First-principles data

Calculations on near-interface N_O plus H in an a-Al2O3/a-InGa3Zn2O8 stack (6.3 Å into the a-InGa3Zn2O8 from interface 1) with r2SCAN (remark: one site in one model; a metastable level in HSE06; the glass itself may hold the carrier; includes a wider rearrangement of the stack; an unsure charge correction; the same calculation in HSE06 missed its lab check) yield a defect level (+3/+2) above E_V of a-InGa3Zn2O8 of 1.46 eV. With r2SCAN, we obtain for Li on Zn's site next to Na on Zn's site in wurtzite ZnO (space group P63mc) (in its lowest form at each charge) (remark: the pair may not be bound; not checked against measurements) a relaxation volume (charge state -2, electron reservoir at the VBM) of 0.8 Å^3, a relaxation volume ΔV_rel of the -2 charge state, Fermi energy at the conduction band edge of -2.5 Å^3, a strain derivative of the defect formation energy, dE_f/dε, for biaxial tension in the (001) plane, q = -2, E_F at the VBM of -13 meV/% and a formation energy change per unit tensile strain under [100] uniaxial stress, q = -2, E_F at the valence band maximum of -3 meV/%.